* BaSr<sub>2</sub>CrF<sub>8</sub> (#2), (110) slab, 7.1-Å-thick slab: HISS largest on-site spin moment 3.310 Bohr magnetons
* In3N2As (Cm), neutral As vacancy (site 1 of 2), 36-atom cell, from the pure elements: PET-OMAD-S (machine-learned potential) ΔE<sub>f</sub> 0.83 eV
* Bi4Te3SeS2 (Cm): rev-vdW-DF2 ΔE<sub>f</sub> -0.35 eV/atom
* NiAlNO (#129), (101) slab, 12.5-Å-thick slab: HSE06 computed bandgap 0.00 eV
* CsLiHgTe2 (I-4m2), Sb substituting for Hg, 1 in 5: r2SCAN substitution energy E<sub>sub</sub> 1.58 eV
* ZnSiO<sub>3</sub> (#72): DD-RSH-CAM computed width of the largest electronic gap close to E<sub>F</sub> 8.315 eV, computed energy gap between occupied and unoccupied states 8.315 eV
* NbPd<sub>14</sub>Ag (#123): vdW-DF DOS near E<sub>F</sub> (about ±0.4 eV) 1.062 states/eV per atom
* Y<sub>8</sub>SbTe<sub>4</sub>Se<sub>3</sub> (#166), bromine atom occupying a tellurium lattice site (site 1 of 2), 1-in-8 replacement: HISS DOS near E<sub>F</sub> (about ±0.4 eV) 0.369 states/eV per atom
* Ti<sub>3</sub>Mo<sub>2</sub>Si<sub>3</sub>C<sub>8</sub> (#156): HSE06 ΔE<sub>f</sub> 0.05 eV/atom
* Sc<sub>2</sub>Cu<sub>2</sub>Sn (#127), (100) slab, 7.1-Å-thick slab: r2SCAN+SOC (remark: doubtful) DOS near E<sub>F</sub> (about ±0.2 eV) 0.702 states/eV per atom
* (010) CrF8Mn2Sr surface (No. 65), 11.1 Å film: r2SCAN+rVV10 (remark: not the ground state) net magnetization 1.17 μB/atom
* FePt<sub>3</sub> (#123), tantalum atom occupying an iron lattice site, 1-in-8 replacement: PBEsol a 3.877 Å, length of lattice vector c 3.849 Å, avg. dopant–NN distance (12 neighbors) 2.742 Å, change in average atomic volume 1.080 %
* Ni<sub>9</sub>HfTi<sub>8</sub> (#157): OFR2 (remark: doubtful: it includes the strain energy of another functional's geometry) ΔE<sub>f</sub> -0.37 eV/atom
* Mg2PtAl (P63/mmc), (0001) surface, 12.9 Å film: optPBE-vdW (remark: doubtful: it includes the strain energy of another functional's geometry) surface energy σ 0.94 J/m²
* Cs<sub>2</sub>NaCrF<sub>6</sub> (#225), (110) slab, 12.2-Å-thick slab: HSE06 computed bandgap 5.12 eV
* Sc4Si3 (I-43d), As substituting for Si, 1 in 12: HSE06 substitution energy E<sub>sub</sub> -1.29 eV
* Mg<sub>26</sub>MnSe<sub>27</sub> (#216): PBEsol+DMFT maximum long-time d-shell magnetic moment in the paramagnetic phase 4.836 Bohr magnetons, largest instantaneous d-shell moment m<sub>inst</sub> 4.854 Bohr magnetons
* BaSrSnBiO<sub>6</sub> (#216): PBEsol ΔE<sub>f</sub> -2.04 eV/atom
* In4GaAs4Sb (I-4m2), (100) surface, 4.3 Å film: r2SCAN IP 4.94 eV
* Ba5P4 (Cmce), (001) surface, 12.5 Å film: r2SCAN surface energy σ 0.44 J/m²
* K<sub>2</sub>NaInI<sub>4</sub> (#10), neutral iodine-on-indium antisite, calculated in a cell of 32 atoms: PBEsol computed width of the largest electronic gap close to E<sub>F</sub> 1.890 eV, computed energy gap between occupied and unoccupied states 0.828 eV
* Y<sub>2</sub>IrGa (#123), neutral iridium vacancy, calculated in a cell of 32 atoms: PBEsol DOS near E<sub>F</sub> (about ±0.4 eV) 0.531 states/eV per atom
* cubic perovskite KFeF<sub>3</sub>, oxygen atom occupying a fluorine lattice site, x_O = 16.7%: r2SCAN+rVV10 DOS near E<sub>F</sub> (about ±0.4 eV) 0.258 states/eV per atom, near-E<sub>F</sub> spin polarization -99.50 %, total spin moment m<sub>s</sub> of the cell 9 Bohr magnetons
* V<sub>7</sub>W<sub>2</sub>Mo<sub>2</sub> (#12), (001) slab, 17.1-Å-thick slab: r2SCAN DOS near E<sub>F</sub> (about ±0.2 eV) 0.934 states/eV per atom